At the DFT (PBEsol) level, TiSnSr2O6 (P4/mmm) (P = 12 GPa) (remark: doubtful) shows a hole effective mass (harmonic mean over directions) of 1.035 m_0.
At the DFT-LDA level, Sb4GaVO10 (Cm) (-2.4% biaxial strain in the (001) plane, other dimensions held) (remark: doubtful) shows a hole effective mass (harmonic mean over directions) of 2.776 m_0.
According to DFT-LDA, Hf2PbBaO6 (Amm2) has a hole effective mass (harmonic mean over directions) of 0.772 m_0.
At the DFT (PBE) level, BiAg6SbSe6 (R3) (shear strain of +1.5% between the [11-20] and [1-100] directions) shows a hole effective mass (harmonic mean over directions) of 0.476 m_0, an E_strain of 0.214 meV per atom and a shear stress of 0.179 GPa.
At the GLLB-SC level, GaIn2ScN4 (Cm) (remark: doubtful) shows a hole effective mass (harmonic mean over directions) of 1.391 m_0.
At the r2SCAN meta-GGA level, Zr3Si3N8 (Pm) (remark: doubtful) shows a hole effective mass (harmonic mean over directions) of 1.462 m_0.
According to GLLB-SC, alpha-LiBO2 (biaxial ε_∥ = -1.5%, (001) plane) has a hole effective mass (harmonic mean over directions) of 2.008 m_0.
According to DFT (PBEsol), ZnGeTi2O6 (R3) (biaxial ε_∥ = -2%, (0001) plane) has a hole effective mass (harmonic mean over directions) of 4.249 m_0.
At the DFT (PBE) level, Cs2Na2Sb2O5 (Cm) shows a hole effective mass (harmonic mean over directions) of 2.634 m_0.
According to AM05, ScYBN3 (Imm2) has a hole effective mass (harmonic mean over directions) of 1.183 m_0.
In experiments on unstrained ZnS (phase not stated), the hole mass is 0.58 m_e (300 K, zincblende and wurtzite not distinguished). At the DFT (PBE) level, 8H-ZnS (biaxial ε_∥ = +2.4%, (0001) plane) shows a hole effective mass (harmonic mean over directions) of 0.385 m_0.
According to DFT (PBEsol), SnCe2O6 (P-3m1) (remark: doubtful) has a hole effective mass (harmonic mean over directions) of 1.947 m_0.
At the DFT-LDA level, Al3GaB2As6 (Cm) (biaxial ε_∥ = -1%, (001) plane) shows a hole effective mass (harmonic mean over directions) of 0.202 m_0.
According to optB88-vdW, ZnMgO2 (P-4m2) (+2.4% (001) biaxial strain, out-of-plane dimension fixed) has a hole effective mass (harmonic mean over directions) of 0.766 m_0, an E_strain of 11.07 meV per atom and a ⟨σ_∥⟩ (tension positive) of 5.575 GPa.
At the PBEsol+D3 level, SnSi4C5 (I-4m2) (shear strain of +1.8% between the [100] and [001] directions) shows a hole effective mass (harmonic mean over directions) of 0.535 m_0, an E_strain of 2.240 meV per atom and a shear stress of 3.487 GPa.
At the PBEsol+D3 level, SiP2O7 (P63/m) shows a hole effective mass (harmonic mean over directions) of 1.854 m_0.
According to r2SCAN meta-GGA, scheelite WSrO4 (I41/a) (biaxial ε_∥ = -4.5%, (001) plane) has a hole effective mass (harmonic mean over directions) of 2.201 m_0 and a ⟨σ_∥⟩ (tension positive) of -8.342 GPa.
At the TPSS level, Sn2CaBaO6 (Amm2) shows a hole effective mass (harmonic mean over directions) of 1.372 m_0.
At the r2SCAN meta-GGA level, Te2Ta2O9 (Fdd2) (remark: doubtful) shows a hole effective mass (harmonic mean over directions) of 1.382 m_0.
At the GFN1-xTB (tight binding) level, GeSi4C5 (R3m) (constrained to the SnSi4C5 lattice) shows a hole effective mass (harmonic mean over directions) of 0.716 m_0.
At the DFT (PBEsol) level, SnSi7C8 (P3m1) shows a hole effective mass (harmonic mean over directions) of 0.611 m_0, a Voigt–Reuss–Hill shear modulus of 162.4 GPa, a Young's modulus E in the Hill approximation of 386.1 GPa, an elastic stiffness constant C11 of 447.2 GPa and an elastic stiffness constant C12 of 106.7 GPa.
According to MS2, GeSiO4 (I-4) (-3% [100] uniaxial strain) (remark: doubtful) has a hole effective mass (harmonic mean over directions) of 6.809 m_0.
At the DFT (PBE) level, InScY2N4 (I4/mmm) shows a hole effective mass (harmonic mean over directions) of 0.263 m_0, a Voigt–Reuss–Hill shear modulus of 110.3 GPa, a Young's modulus E in the Hill approximation of 269.5 GPa, an elastic stiffness constant C11 of 291.1 GPa and an elastic stiffness constant C12 of 97.20 GPa.
According to revPBE, SnTiBa2O6 (Pmm2) (remark: doubtful) has a hole effective mass (harmonic mean over directions) of 1.166 m_0.